cesium hydrosulfide (CsHS) (I4/m), (1 0 1) slab, thickness t = 18.0 Å by DFT-r2SCAN -> specific surface energy 0.19 J/m2
SrLa$_2$Cu$_6$(10-10) (P6/mmm), thickness t = 19.1 Å by DFT-HSE06 -> work function 3.21 eV
AsP$_3$ (Cm), Sn-for-As substitution, site fraction 1/12 by r2SCAN+D3(BJ) -> substitutional energy 0.26 eV
Mg2C3 (C2/m), B substituting for C (5-fold site), 1 in 36 by DFT-HSE06 -> substitutional energy 1.55 eV
AuAg$_4$Ga (Amm2), Sn-for-Ga substitution, site fraction 1/6 by r2SCAN+SOC -> DOS near E$_F$ (about ±0.4 eV) 0.264 states/eV per atom
GaAl$_2$As$_3$(1 0 0) (Pmn2$_1$), thickness t = 6.0 Å by DFT-HSE06 -> theoretical electronic band gap 0.92 eV
CsKNa$_2$TeSe (Pm) by LAK (remark: doubtful: it includes the strain energy of another functional's geometry) -> enthalpy of mixing ΔH$_{mix}$ from the P21/m end members CsKNa$_2$Te$_2$ and CsKNa$_2$Se$_2$ 11.73 meV/atom
TaMo$_3$Se$_4$S$_2$Te$_2$ (Cm) by rev-vdW-DF2 -> theoretical electronic band gap 0.00 eV
SnGe$_4$C (Cm), In-for-Ge substitution (next to 1 C), 12.5% In doping by DFT-HSE06 -> DOS near E$_F$ (about ±0.4 eV) 0.127 states/eV per atom
K$_2$MgZrSe$_2$S$_2$ (P2/m) by DFT-r2SCAN -> bulk modulus B$_0$ 46 GPa
FePd$_2$Cu, film, in (100) orientation,, approximately 8 Å in thickness, {110}-oriented in the parent tetragonal frame, zinc in place of the outermost copper by HISS -> theoretical electronic band gap 0.00 eV
Ba$_3$MgTaNbO$_9$ (P3m1), neutral missing Ba atom (site 1 of 3), 30-atom cell, μ$_i$ = μ$_i$(pure element) by DFT-PBEsol -> E$_f$ 9.33 eV
MgScZrIr (F-43m), (110) surface, 9.4 Å film by DFT-PBEsol -> specific surface energy 1.30 J/m2
Ga$_2$Al$_3$As$_4$Sb (Imm2), neutral H interstitial defect, 30-atom cell, μ$_i$ = μ$_i$(pure element) by DFT-PBEsol -> E$_f$ 1.60 eV
In$_3$Al$_2$AsSb$_4$ (C2), neutral interstitial Al, periodic cell with 30 atoms by DFT-HSE06 -> theoretical width of the largest electronic gap close to E$_F$ 0.721 eV, theoretical HOMO-LUMO energy gap ΔE$_{HL}$ 0.000 eV
Ti5WZn2 (I4/mmm), (100) surface, 9.0 Å film by DFT-PBEsol -> work function 4.38 eV
Ca$_2$Pd$_3$(1 0 0) (P4/mbm), thickness t = 7.0 Å by DFT-r2SCAN -> mean distance to the closest neighbouring atom 2.724 Å, distance between the top and bottom atomic planes of the slab 5.667 Å, minimum interatomic distance 2.620 Å
TaIr(0 0 1) (Pmma), thickness t = 9.6 Å by DFT-r2SCAN -> work function 4.23 eV
TaNb$_6$MoC$_4$ (P3m1), neutral N interstitial defect, periodic cell with 48 atoms by DFT-r2SCAN -> max. displacement of host atoms 0.142 Å
ZnInSn (F-43m), (110) surface, 4.6 Å film by r2SCAN+rVV10 -> theoretical electronic band gap 0.00 eV
Zr$_4$TiZn(1 0 0) (Cmmm), thickness t = 10.8 Å by DFT-PBEsol -> work function 3.82 eV
Sr3MnN3 (Cmcm), Cd substituting for Mn, 1 in 4 by CAM-B3LYP (remark: doubtful: the result may owe much to the strain of another method's geometry) -> theoretical width of the largest electronic gap close to E$_F$ 3.409 eV, theoretical HOMO-LUMO energy gap ΔE$_{HL}$ 3.409 eV
B8 barium oxide(10-10), thickness t = 16.2 Å by DFT (LDA) (remark: doubtful: it includes the strain energy of another functional's geometry) -> specific surface energy 0.76 J/m2
PdZn$_7$ (Fm-3m), Al-for-Zn substitution (next to 12 Zn), site fraction 1/28 by PET-OMat-S (machine-learned potential) -> substitutional energy 0.04 eV